Calculated properties

Within PBEsol+DMFT, the Mo-Al compound MoAl₅ (space group P6₃22) is found to have a largest screened d-shell local moment in the paramagnetic phase of 0.017 μB, a max. instantaneous d moment of 1.726 μB and a QP mass enhancement of 1.058.
Within PBEsol+DMFT, the Zr-Ti-Mn-Rh compound Zr₂Ti₂Mn₃Rh (space group P4/mmm) (4 + 4 superlattice) (remark: doubtful: the result may owe much to the strain of another method's geometry) is found to have a largest screened d-shell local moment in the paramagnetic phase of 2.769 μB and a max. instantaneous d moment of 3.176 μB.
A15 vanadium-gallium was studied in PBEsol+DMFT, where its largest screened d-shell local moment in the paramagnetic phase equals 0.457 μB, its max. instantaneous d moment equals 1.937 μB and its QP mass enhancement equals 1.422.
Fe2CoAl4 (space group I4/mmm) was studied in PBEsol+DMFT, where its largest screened d-shell local moment in the paramagnetic phase equals 0.287 μB, its max. instantaneous d moment equals 1.648 μB and its QP mass enhancement equals 1.406.
FeB-type titanium monosilicide was studied in PBEsol+DMFT, where its largest screened d-shell local moment in the paramagnetic phase equals 0.059 μB, its max. instantaneous d moment equals 1.638 μB and its QP mass enhancement equals 1.141.
Within PBEsol+DMFT, the Mn-Cu-Zn-Al compound MnCu₄ZnAl₂ (space group P4/mmm) is found to have a largest screened d-shell local moment in the paramagnetic phase of 3.111 μB and a max. instantaneous d moment of 3.335 μB.
Within PBEsol+DMFT, the Y-Co-Ru-Ni compound Y₂Co₃Ru₃Ni₄ (space group P6/mmm) (1 + 1 superlattice) is found to have a largest screened d-shell local moment in the paramagnetic phase of 0.824 μB, a max. instantaneous d moment of 1.622 μB and a QP mass enhancement of 1.968.
NbAs₂ (niobium diarsenide) (space group C2/m) was studied in PBEsol+DMFT, where its largest screened d-shell local moment in the paramagnetic phase equals 0.000 μB, its max. instantaneous d moment equals 1.711 μB and its QP mass enhancement equals 1.059.
BaCo2Ga2 (space group I4/mmm) was studied in PBEsol+DMFT, where its largest screened d-shell local moment in the paramagnetic phase equals 0.209 μB, its max. instantaneous d moment equals 1.427 μB and its QP mass enhancement equals 1.391.
the titanium aluminum boride TiAlB₄ (space group P6/mmm) (2 + 2 superlattice) was studied in PBEsol+DMFT, where its largest screened d-shell local moment in the paramagnetic phase equals 0.008 μB, its max. instantaneous d moment equals 1.556 μB and its QP mass enhancement equals 1.061.
Within PBEsol+DMFT, the Ni-Co-Al compound NiCo₃Al₂ (space group P4/mmm) is found to have a largest screened d-shell local moment in the paramagnetic phase of 0.497 μB, a max. instantaneous d moment of 1.458 μB and a QP mass enhancement of 1.971.
Within PBEsol+DMFT, PtMn2Ni2 (space group P4/n) (2 + 2 superlattice) is found to have a largest screened d-shell local moment in the paramagnetic phase of 1.707 μB, a max. instantaneous d moment of 2.593 μB and a QP mass enhancement of 2.911.
Within PBEsol+DMFT, D022 niobium trialuminide is found to have a largest screened d-shell local moment in the paramagnetic phase of 0.057 μB, a max. instantaneous d moment of 1.700 μB and a QP mass enhancement of 1.086.
the Co-Pd-Ni compound CoPdNi₂ (space group R-3m) was studied in PBEsol+DMFT, where its largest screened d-shell local moment in the paramagnetic phase equals 1.252 μB, its max. instantaneous d moment equals 1.770 μB and its QP mass enhancement equals 2.749.
Within PBEsol+DMFT, a free-standing 2D crystal of CoSe (cobalt monoselenide) (two layers, turned 180°, Se over Se) is found to have a largest screened d-shell local moment in the paramagnetic phase of 0.340 μB, a max. instantaneous d moment of 1.524 μB and a QP mass enhancement of 1.600.
Within PBEsol+DMFT, PdSe2 (space group Pa-3) is found to have a largest screened d-shell local moment in the paramagnetic phase of 0.074 μB, a max. instantaneous d moment of 0.895 μB and a QP mass enhancement of 1.086.
Within PBEsol+DMFT, MnFeCo6Ga4 (space group Cmmm) (1 + 1 superlattice) is found to have a largest screened d-shell local moment in the paramagnetic phase of 3.383 μB and a max. instantaneous d moment of 3.577 μB.
Within PBEsol+DMFT, MoNi3 (space group Pm-3m) is found to have a largest screened d-shell local moment in the paramagnetic phase of 0.725 μB, a max. instantaneous d moment of 1.910 μB and a QP mass enhancement of 1.516.
the Co-Fe-Al-Ga compound Co₄Fe₂AlGa (space group P4/mmm) (1 + 1 superlattice) was studied in PBEsol+DMFT, where its largest screened d-shell local moment in the paramagnetic phase equals 2.575 μB and its max. instantaneous d moment equals 2.781 μB.
Within PBEsol+DMFT, the Co-Ru-Ni-Al compound CoRuNiAl (space group P4/nmm) (1 + 1 superlattice) is found to have a largest screened d-shell local moment in the paramagnetic phase of 0.542 μB, a max. instantaneous d moment of 1.502 μB and a QP mass enhancement of 1.749.
the cobalt nickel silicide CoNiSi₂ (space group P2₁/m) (2 + 2 superlattice) was studied in PBEsol+DMFT, where its largest screened d-shell local moment in the paramagnetic phase equals 0.251 μB, its max. instantaneous d moment equals 1.344 μB and its QP mass enhancement equals 1.492.
the Mn-Fe-Ir-Co compound MnFeIr₄Co₂ (space group Pmmm) (1 + 1 superlattice) was studied in PBEsol+DMFT, where its largest screened d-shell local moment in the paramagnetic phase equals 1.959 μB, its max. instantaneous d moment equals 2.702 μB and its QP mass enhancement equals 2.569.
Within PBEsol+DMFT, the Hf-Ta-W-Ru compound Hf₂Ta₂WRu (space group P4/mmm) (1 + 1 superlattice) is found to have a largest screened d-shell local moment in the paramagnetic phase of 0.040 μB, a max. instantaneous d moment of 1.459 μB and a QP mass enhancement of 1.011.
Within PBEsol+DMFT, CoAuCuIn (space group P42/mmc) (remark: not the ground state) is found to have a largest screened d-shell local moment in the paramagnetic phase of 0.631 μB, a max. instantaneous d moment of 1.514 μB and a QP mass enhancement of 1.981.